AM05+SOC gives cubic NiCu<sub>4</sub>Sn [F-43m, no. 216] (lattice fixed to that of AuCu<sub>4</sub>Sn) an electronic density of states near the Fermi level (within about 0.2 eV) of 0.611 states/eV per atom.
HSE12s predicts that In3SbSe2 [Immm] (at 0.5 GPa) has an electronic density of states near the Fermi level (within about 0.2 eV) of 0.236 states/eV per atom.
PBEsol gives cubic Hf<sub>3</sub>TaN [Pm-3m, no. 221] an electronic density of states near the Fermi level (within about 0.2 eV) of 0.549 states/eV per atom, an arithmetic mean of the Voigt and Reuss shear moduli of 105.3 GPa, a VRH Young's modulus of 264.9 GPa, a stiffness matrix element C11 of 302.2 GPa, a stiffness matrix element C12 of 122.0 GPa and a stiffness matrix element C44 of 116.9 GPa.
optB86b-vdW predicts that orthorhombic SbO<sub>2</sub>At [Cmcm, no. 63] (+1% (001) biaxial strain) (remark: doubtful) has an electronic density of states near the Fermi level (within about 0.2 eV) of 0.398 states/eV per atom.
r2SCAN gives cubic HfOsCoGa [F-43m, no. 216] (lattice fixed to that of HfFeCoGa) an electronic density of states near the Fermi level (within about 0.2 eV) of 0.162 states/eV per atom, an average band velocity magnitude at E<sub>F</sub> of 2.323 10⁵ m/s and a highest spin magnetic moment among all atomic sites of 0.000 μ_B.
TPSS predicts that cubic bismuth monoselenide (BiSe) [Fm-3m, no. 225] has an electronic density of states near the Fermi level (within about 0.2 eV) of 0.733 states/eV per atom and an average band velocity magnitude at E<sub>F</sub> of 9.331 10⁵ m/s.
LDA gives AgCu5 [P4/mmm] (+0.75% uniaxial strain along [110]) an electronic density of states near the Fermi level (within about 0.2 eV) of 0.289 states/eV per atom, a strain-induced change in total energy of 0.228 meV atom⁻¹ and a σ (uniaxial, tension positive) of 0.829 GPa.
HSE06 gives hcp rhodium an electronic density of states near the Fermi level (within about 0.2 eV) of 1.155 states/eV per atom and an average band velocity magnitude at E<sub>F</sub> of 6.174 10⁵ m/s.
PBEsol predicts that Mg3YAu4 [P4/mmm] has an electronic density of states near the Fermi level (within about 0.2 eV) of 0.417 states/eV per atom.
PBEsol predicts that rhombohedral Ti<sub>3</sub>C [R-3c, no. 167] (lattice fixed to that of Ti<sub>3</sub>O) has an electronic density of states near the Fermi level (within about 0.2 eV) of 0.781 states/eV per atom.
PBEsol predicts that rhombohedral gallium antimonide (GaSb) [R-3m, no. 166] (uniaxial strain ε = +1% along [0001]) has an electronic density of states near the Fermi level (within about 0.2 eV) of 0.052 states/eV per atom, a strain-induced change in total energy of 0.811 meV atom⁻¹ and a σ (uniaxial, tension positive) of 0.877 GPa.
LDA predicts that tetragonal LaIrAl<sub>3</sub> [I4mm, no. 107] has an electronic density of states near the Fermi level (within about 0.2 eV) of 0.606 states/eV per atom.
r2SCAN predicts that trigonal Sn<sub>3</sub>C [P-3m1, no. 164] has an electronic density of states near the Fermi level (within about 0.2 eV) of 0.399 states/eV per atom.
rSCAN gives PdNi2Al [P4/mmm] an electronic density of states near the Fermi level (within about 0.2 eV) of 0.647 states/eV per atom, an average band velocity magnitude at E<sub>F</sub> of 3.162 10⁵ m/s, a DOS spin polarization near E<sub>F</sub> of -66.03 % and a highest spin magnetic moment among all atomic sites of 0.411 μ_B.
PBEsol predicts that trigonal CaMgRh<sub>2</sub>Ge<sub>2</sub> [P-3m1, no. 164] has an electronic density of states near the Fermi level (within about 0.2 eV) of 0.555 states/eV per atom, an arithmetic mean of the Voigt and Reuss shear moduli of 46.22 GPa, a VRH Young's modulus of 117.1 GPa, a stiffness matrix element C11 of 198.2 GPa, a stiffness matrix element C12 of 75.04 GPa and a stiffness matrix element C13 of 37.71 GPa.
r2SCAN gives monoclinic VNi [P2<sub>1</sub>/m, no. 11] ([010] axis strained by +1.6%, remaining dimensions unchanged) an electronic density of states near the Fermi level (within about 0.2 eV) of 1.189 states/eV per atom, an average band velocity magnitude at E<sub>F</sub> of 2.536 10⁵ m/s, a strain-induced change in total energy of 3.606 meV atom⁻¹ and a σ (uniaxial, tension positive) of 5.974 GPa.